DFT results

## tetragonal Mg2 Nb2 Ti1 (space group I4/mmm), on the lattice of Mg2Hf2Ti
mBEEF results
density of electronic states g(E) within roughly 0.2 eV on either side of the Fermi level: 1.324 states/eV per atom

## tetragonal Ag1 La3 Mg2 (space group P4/mmm)
MS0 results
density of electronic states g(E) within roughly 0.2 eV on either side of the Fermi level: 0.892 states/eV per atom

## YTaSb (space group P4/nmm), on the lattice of YHfSb
optB88-vdW results
density of electronic states g(E) within roughly 0.2 eV on either side of the Fermi level: 0.694 states/eV per atom

## TaWSe2Te2 (space group P3m1), +1% biaxial strain in the (0001) plane
v2-sregTM results
density of electronic states g(E) within roughly 0.2 eV on either side of the Fermi level: 0.501 states/eV per atom